Computed values

## Si–N bond cleavage by aqueous HF<sub>2</sub>⁻ in the silicon nitride cluster model Si(OH)<sub>3</sub>-NHSi(NH<sub>2</sub>)<sub>3</sub>, 3 additional explicit H₂O, etchant at 1 mol L⁻¹, associative reaction path
r2SCAN-D4/SMD//B3LYP-D4 results
remark: this method missed its lab check; the change with temperature is unreliable; ωB97M-V's Si-N barriers are far below those from measured etch rates
decadic logarithm of the Eyring–Polanyi rate per bond in s⁻¹ at 80 °C with etchant at 1 mol dm⁻³: 3.5

## OH⁻-induced splitting of Ge(SiH<sub>3</sub>)(OH)<sub>2</sub>-SiH<sub>3</sub> (SiGe model cluster) at its Ge–Si bond under aqueous conditions, +1 explicit H2O, [etchant] = 1 M, associative route
DLPNO-CCSD(T)/CBS//B3LYP-D4 plus ωB97M-V/SMD solvation results
remark: this method missed its lab check; the change with temperature is unreliable; with so few waters the barrier may be far off; ωB97M-V's barriers for Ge and SiGe are far above those from measured etch rates
decadic logarithm of the Eyring–Polanyi rate per bond in s⁻¹ at 80 °C with etchant at 1 mol dm⁻³: 2.3

## the aqueous cleavage of the Si-O bond of Si(OH)3-OAs(OH)2 (a cluster model of arsenic-doped oxide) by water (helped by NH3), 3 further explicit waters, etchant at 1 mol/L, associative path
ωB97M-V/C-PCM//B3LYP-D4 results
remark: this method missed its lab check; the change with temperature is unreliable
decadic logarithm of the Eyring–Polanyi rate per bond in s⁻¹ at 80 °C with etchant at 1 mol dm⁻³: 2.9

## the aqueous cleavage of the Hf-O bond of Hf(OH)3-OZr(OH)3 (a cluster model of doped or mixed HfO2) by F⁻, 3 further explicit waters, etchant at 1 mol/L, a path on which the metal first binds the new group
ωB97M-V/SMD//B3LYP-D4 results
remark: this method missed its lab check; the metal has fewer neighbors than in many solids, so may react far more easily than its film; the metal may hold too few waters; ωB97M-V's barriers on metals are below measured ones; forms with a further bridge, which can be much lower, were left out
decadic logarithm of the Eyring–Polanyi rate per bond in s⁻¹ at 25 °C with etchant at 1 mol dm⁻³: 2.9

## the aqueous cleavage of the Si-Si bond of SiHF-Si on an edge of a ten-atom cage cut from silicon and capped with H, as on a (100) face (a cluster model of silicon) by F⁻ with NH4⁺, 3 further explicit waters, etchant at 1 mol/L, its parts already together, associative path
r2SCAN-D4/SMD//B3LYP-D4 results
remark: this method missed its lab check; the change with temperature is unreliable; B3LYP-D4 and ωB97M-V disagree, so the saddle may be misplaced
decadic logarithm of the Eyring–Polanyi rate per bond in s⁻¹ at 80 °C with the pre-formed etchant complex at 1 mol dm⁻³: 2.5

## Si–N bond cleavage by aqueous H<sub>2</sub>PO<sub>4</sub>⁻ in the silicon nitride cluster model Si(NH<sub>2</sub>)<sub>2</sub>F-N(SiH<sub>3</sub>)<sub>2</sub>, 3 additional explicit H₂O, etchant at 1 mol L⁻¹, associative reaction path
LC-ωPBE-D3(BJ)/SMD//B3LYP-D4 results
remark: this method missed its lab check; the change with temperature is unreliable; probably overstates the barrier, as another protonated group would leave first; ωB97M-V's Si-N barriers are far below those from measured etch rates
decadic logarithm of the Eyring–Polanyi rate per bond in s⁻¹ at 80 °C with etchant at 1 mol dm⁻³: 4.5
decadic logarithm of the Eyring–Polanyi rate per bond in s⁻¹ at 160 °C with etchant at 1 mol dm⁻³: 6.0

## reaction In(OH)<sub>2</sub>(H<sub>2</sub>O)-OIn(OH)<sub>2</sub>(H<sub>2</sub>O) + HO<sub>2</sub>⁻ (aq, In-O cleavage, anion O-O bond kept, In<sub>2</sub>O<sub>3</sub> cluster model), explicit solvation by 3 further H2O, 1 mol dm⁻³ etchant, mechanism in which the metal first coordinates the new ligand
ωB97M-V/SMD//B3LYP-D4 results
remark: this method missed its lab check; the metal has fewer neighbors than in many solids, so may react far more easily than its film; the metal may hold too few waters; ωB97M-V's barriers on metals are below measured ones; forms with a further bridge, which can be much lower, were left out
decadic logarithm of the Eyring–Polanyi rate per bond in s⁻¹ at 25 °C with etchant at 1 mol dm⁻³: 6.2

## silicon–hydrogen bond cleavage by the NH<sub>2</sub>O⁻ ion in water for silicon modeled as a Si(SiH<sub>3</sub>)F<sub>2</sub>-H cluster, 3 additional explicit H₂O, etchant at 1 mol L⁻¹, associative reaction path
DLPNO-CCSD(T)/CBS//B3LYP-D4 plus ωB97M-V/SMD solvation results
remark: this method missed its lab check; the change with temperature is unreliable
decadic logarithm of the Eyring–Polanyi rate per bond in s⁻¹ at 80 °C with etchant at 1 mol dm⁻³: 2.6

## the aqueous oxidation of the Si-Si bond of SiF3-SiH2BH3⁻ (a cluster model of boron-doped silicon) by HO2⁻, 3 further explicit waters, etchant at 1 mol/L, multistep oxidation
ωB97M-V/C-PCM//B3LYP-D4 results
remark: this method missed its lab check; the change with temperature is unreliable; continuum solvation is poor at so high a charge
decadic logarithm of the Eyring–Polanyi rate per bond in s⁻¹ at 80 °C with etchant at 1 mol dm⁻³: 6.5

## H<sub>2</sub>PO<sub>4</sub>⁻-induced splitting of In(OH)<sub>2</sub>(H<sub>2</sub>O)-OIn(OH)<sub>2</sub>(H<sub>2</sub>O) (In<sub>2</sub>O<sub>3</sub> model cluster) at its In–O bond under aqueous conditions, explicit solvation by 3 further H2O, 1 mol dm⁻³ etchant, mechanism in which the metal first coordinates the new ligand
r2SCAN-D4/SMD//B3LYP-D4 results
remark: this method missed its lab check; the metal has fewer neighbors than in many solids, so may react far more easily than its film; the metal may hold too few waters; ωB97M-V's barriers on metals are below measured ones; forms with a further bridge, which can be much lower, were left out
decadic logarithm of the Eyring–Polanyi rate per bond in s⁻¹ at 25 °C with etchant at 1 mol dm⁻³: 5.3

## aqueous Si-O scission with HF as the etching species (Si(OH)<sub>2</sub>F-OSi(OH)<sub>3</sub> cluster for SiO<sub>2</sub>), 4 additional explicit H₂O, etchant at 1 mol L⁻¹, associative reaction path
PBE0-D3(BJ)/SMD//B3LYP-D4 results
remark: this method missed its lab check; the change with temperature is unreliable
decadic logarithm of the Eyring–Polanyi rate per bond in s⁻¹ at 80 °C with etchant at 1 mol dm⁻³: 4.7

## aqueous cleavage of the Ge-Ge bond of Ge(OGeH3)3-GeH3 (a cluster model of germanium under its native oxide) by HF, 3 additional explicit H₂O, etchant at 1 mol L⁻¹, associative reaction path
r2SCAN-D4/SMD//B3LYP-D4 results
remark: this method missed its lab check; the change with temperature is unreliable; ωB97M-V's barriers for Ge and SiGe are far above those from measured etch rates
decadic logarithm of the Eyring–Polanyi rate per bond in s⁻¹ at 80 °C with etchant at 1 mol dm⁻³: -10.9

## Si–N bond-breaking reaction of Si(NHSiH<sub>3</sub>)(NH<sub>2</sub>)<sub>2</sub>-NHSiH<sub>3</sub> (a cluster representing silicon nitride) with F⁻ and NH<sub>4</sub>⁺ in water, 3 extra explicit H2O, [preassociated etchant] = 1 M, associative mechanism
LC-ωPBE-D3(BJ)/SMD//B3LYP-D4 results
remark: this method missed its lab check; the change with temperature is unreliable; probably overstates the barrier, as another protonated group would leave first; ωB97M-V's Si-N barriers are far below those from measured etch rates
decadic logarithm of the Eyring–Polanyi rate per bond in s⁻¹ at 80 °C with the pre-formed etchant complex at 1 mol dm⁻³: 4.0

## oxidation of the Si-Si bond in the silicon cluster model Si(OH)<sub>3</sub>-SiH<sub>2</sub>OH by H<sub>2</sub>O<sub>2</sub> in aqueous solution, 3 additional explicit water molecules, 1 M etchant, stepwise oxidation
r2SCAN-D4/SMD//B3LYP-D4 results
remark: this method missed its lab check; the change with temperature is unreliable
decadic logarithm of the Eyring–Polanyi rate per bond in s⁻¹ at 80 °C with etchant at 1 mol dm⁻³: 2.5

## the aqueous oxidation of the Ge-Ge bond of Ge(OH)3-GeH3 (a cluster model of germanium) by H2O2 with F⁻, 3 further explicit waters, etchant at 1 mol/L, its parts already together, multistep oxidation
ωB97M-V/C-PCM//B3LYP-D4 results
remark: this method missed its lab check; the change with temperature is unreliable; probably too high, as this functional overestimates saddles with a long O-O bond; ωB97M-V's barriers for Ge and SiGe are far above those from measured etch rates
decadic logarithm of the Eyring–Polanyi rate per bond in s⁻¹ at 80 °C with the pre-formed etchant complex at 1 mol dm⁻³: -4.3

## Si–O bond cleavage by aqueous H<sub>2</sub>F<sub>3</sub>⁻ in the low-k organosilicate cluster model Si(CH<sub>3</sub>)<sub>2</sub>(OH)-OSi(OH)<sub>3</sub>, 3 additional explicit H₂O, etchant at 1 mol L⁻¹, associative reaction path
ωB97M-V/C-PCM//B3LYP-D4 results
remark: this method missed its lab check; the change with temperature is unreliable
decadic logarithm of the Eyring–Polanyi rate per bond in s⁻¹ at 80 °C with etchant at 1 mol dm⁻³: 1.1

## wet chemical oxidation of the Si-Ge bond in SiGe (cluster model Si(OH)<sub>3</sub>-Ge(GeH<sub>3</sub>)<sub>3</sub>) by aqueous H<sub>2</sub>O<sub>2</sub>, 3 additional explicit water molecules, 1 M etchant, stepwise oxidation
r2SCAN-D4/SMD//B3LYP-D4 results
remark: this method missed its lab check; the change with temperature is unreliable; ωB97M-V's barriers for Ge and SiGe are far above those from measured etch rates
decadic logarithm of the Eyring–Polanyi rate per bond in s⁻¹ at 80 °C with etchant at 1 mol dm⁻³: 2.8

## oxidation of the Ge-Ge bond of cluster-model germanium, GeH(GeH<sub>3</sub>)(OH)-GeH<sub>3</sub>, by H<sub>2</sub>O<sub>2</sub> with added HCl in water, +3 explicit H2O, [preassociated etchant] = 1 M, stepwise oxidation
PBE0-D3(BJ)/SMD//B3LYP-D4 results
remark: this method missed its lab check; the change with temperature is unreliable; ωB97M-V's barriers for Ge and SiGe are far above those from measured etch rates
decadic logarithm of the Eyring–Polanyi rate per bond in s⁻¹ at 80 °C with the pre-formed etchant complex at 1 mol dm⁻³: -5.3

## aqueous reaction between HF and SiH(OH)<sub>2</sub>-H that breaks the Si–H bond, 3 additional explicit H₂O, etchant at 1 mol L⁻¹, associative reaction path
LC-ωPBE-D3(BJ)/SMD//B3LYP-D4 results
remark: this method missed its lab check; the change with temperature is unreliable
decadic logarithm of the Eyring–Polanyi rate per bond in s⁻¹ at 80 °C with etchant at 1 mol dm⁻³: 1.1

## the aqueous oxidation of the Si-Si bond of SiH(SiH3)F-SiH3 (a cluster model of silicon) by ClO⁻, 3 further explicit waters, etchant at 1 mol/L, multistep oxidation
DLPNO-CCSD(T)/CBS//B3LYP-D4 plus ωB97M-V/SMD solvation results
remark: this method missed its lab check; the change with temperature is unreliable; only the oxidant's O transfer was searched, and its Cl transfer may be much faster
decadic logarithm of the Eyring–Polanyi rate per bond in s⁻¹ at 80 °C with etchant at 1 mol dm⁻³: 5.4

## the aqueous oxidation of the Si-Si bond of Si(NH2)3-SiH3 (a cluster model of silicon-rich nitride) by HO2⁻, 3 further explicit waters, etchant at 1 mol/L, multistep oxidation
DLPNO-CCSD(T)/CBS//B3LYP-D4 plus ωB97M-V/SMD solvation results
remark: this method missed its lab check; the change with temperature is unreliable
decadic logarithm of the Eyring–Polanyi rate per bond in s⁻¹ at 80 °C with etchant at 1 mol dm⁻³: 5.3

## aqueous oxidation of the Ge-Si bond of Ge(OH)2-Si on an edge of a ten-atom cage cut from silicon and capped with H, as on a (100) face, with Si elsewhere (a cluster model of SiGe) by HO2⁻, 3 additional explicit water molecules, 1 M etchant, stepwise oxidation
LC-ωPBE-D3(BJ)/SMD//B3LYP-D4 results
remark: this method missed its lab check; the change with temperature is unreliable; ωB97M-V's barriers for Ge and SiGe are far above those from measured etch rates
decadic logarithm of the Eyring–Polanyi rate per bond in s⁻¹ at 80 °C with etchant at 1 mol dm⁻³: 2.8

## ClO⁻-driven aqueous oxidation of Si-H in the Si(OSiH<sub>3</sub>)(SiH<sub>3</sub>)<sub>2</sub>-H model cluster of native silicon oxide, 3 additional explicit water molecules, 1 M etchant, stepwise oxidation
r2SCAN-D4/SMD//B3LYP-D4 results
remark: this method missed its lab check; the change with temperature is unreliable; only the oxidant's O transfer was searched, and its Cl transfer may be much faster
decadic logarithm of the Eyring–Polanyi rate per bond in s⁻¹ at 80 °C with etchant at 1 mol dm⁻³: 6.3

## aqueous Ti-O scission with HF as the etching species (Ti(OH)<sub>2</sub>F-OTi(OH)<sub>3</sub> cluster for TiO<sub>2</sub>), explicit solvation by 3 further H2O, 1 mol dm⁻³ etchant, mechanism in which the metal first coordinates the new ligand
ωB97M-V/C-PCM//B3LYP-D4 results
remark: this method missed its lab check; the change with temperature is unreliable; the metal has fewer neighbors than in many solids, so may react far more easily than its film; the metal may hold too few waters; ωB97M-V's barriers on metals are below measured ones; forms with a further bridge, which can be much lower, were left out
decadic logarithm of the Eyring–Polanyi rate per bond in s⁻¹ at 80 °C with etchant at 1 mol dm⁻³: 3.4

## the aqueous cleavage of the Si-H bond of Si(OH)-H on an edge of a ten-atom cage cut from silicon and capped with H, as on a (100) face (a cluster model of silicon) by HF with H3O⁺, 3 further explicit waters, etchant at 1 mol/L, its parts already together, associative path
LC-ωPBE-D3(BJ)/SMD//B3LYP-D4 results
remark: this method missed its lab check; the change with temperature is unreliable
decadic logarithm of the Eyring–Polanyi rate per bond in s⁻¹ at 80 °C with the pre-formed etchant complex at 1 mol dm⁻³: 0.2

## aqueous-phase oxidation of the Si-Si bond of Si(OH)<sub>3</sub>-Si(GeH<sub>3</sub>)<sub>3</sub> (SiGe cluster model) by HO<sub>2</sub>⁻, 3 additional explicit water molecules, 1 M etchant, stepwise oxidation
r2SCAN-D4/SMD//B3LYP-D4 results
remark: this method missed its lab check; the change with temperature is unreliable
decadic logarithm of the Eyring–Polanyi rate per bond in s⁻¹ at 80 °C with etchant at 1 mol dm⁻³: 6.2

## aqueous cleavage of the Si-O bond of Si(CH=CH2)(CH3)2-OSiH3 (a cluster model of a silylated oxide or low-k film) by water (helped by H3PO4), 3 additional explicit H₂O, etchant at 1 mol L⁻¹, associative reaction path
PBE0-D3(BJ)/SMD//B3LYP-D4 results
remark: this method missed its lab check; the change with temperature is unreliable
decadic logarithm of the Eyring–Polanyi rate per bond in s⁻¹ at 80 °C with etchant at 1 mol dm⁻³: -4.1
decadic logarithm of the Eyring–Polanyi rate per bond in s⁻¹ at 160 °C with etchant at 1 mol dm⁻³: -2.9

## attack by H<sub>2</sub>O<sub>2</sub>, with retention of its O–O bond, that ruptures the Ge–O bond of a Ge(SiH<sub>3</sub>)<sub>3</sub>-OH cluster representing SiGe in aqueous medium, direct reaction in 1 M etchant without forming an adduct, 3 extra explicit solvent waters
PBE0-D3(BJ)/SMD//B3LYP-D4 results
remark: this method missed its lab check; the change with temperature is unreliable
decadic logarithm of the Eyring–Polanyi rate per bond in s⁻¹ at 80 °C with etchant at 1 mol dm⁻³: -3.3

## Si-Si oxidation step for Si in HCl/H<sub>2</sub>O<sub>2</sub>/H2O solution (cluster model: Si(SiH<sub>3</sub>)<sub>3</sub>-SiH<sub>3</sub>), microsolvated by 3 additional waters, 1 M etchant with its components preassociated, oxidation in a single step
LC-ωPBE-D3(BJ)/SMD//B3LYP-D4 results
remark: this method missed its lab check; the change with temperature is unreliable
decadic logarithm of the Eyring–Polanyi rate per bond in s⁻¹ at 80 °C with the pre-formed etchant complex at 1 mol dm⁻³: -10.1

## Si-N bond breaking in silicon nitride (modeled by the cluster Si(NH<sub>2</sub>)<sub>2</sub>(OH)-NHSiH<sub>3</sub>) by an aqueous HF/HOAc etchant, 3 extra explicit H2O, [preassociated etchant] = 1 M, associative mechanism
r2SCAN-D4/SMD//B3LYP-D4 results
remark: this method missed its lab check; the change with temperature is unreliable; probably overstates the barrier, as another protonated group would leave first; ωB97M-V's Si-N barriers are far below those from measured etch rates
decadic logarithm of the Eyring–Polanyi rate per bond in s⁻¹ at 80 °C with the pre-formed etchant complex at 1 mol dm⁻³: 9.6

## the aqueous cleavage of the Si-Si bond of SiF3-SiF3 (a cluster model of silicon) by water, 3 further explicit waters, in pure water, associative path
r2SCAN-D4/SMD//B3LYP-D4 results
remark: this method missed its lab check; the change with temperature is unreliable
log₁₀(k<sub>TST</sub>/s⁻¹) per bond (pure H₂O, 80 °C): 3.9
log₁₀(k<sub>TST</sub>/s⁻¹) per bond (pure H₂O, 160 °C): 5.6

## aqueous Ge–H oxidation of germanium, modeled as a GeH(GeH<sub>3</sub>)(OH)-H cluster, with H<sub>2</sub>O<sub>2</sub> as the oxidant, 3 additional explicit water molecules, 1 M etchant, stepwise oxidation
ωB97M-V/C-PCM//B3LYP-D4 results
remark: this method missed its lab check; the change with temperature is unreliable; ωB97M-V's barriers for Ge and SiGe are far above those from measured etch rates
decadic logarithm of the Eyring–Polanyi rate per bond in s⁻¹ at 80 °C with etchant at 1 mol dm⁻³: -12.3